Calculated properties

Formula  Space group  Theory  Bulk elastic modulus [GPa]
Fe5Ni2  C2/m  EAM (force field)  134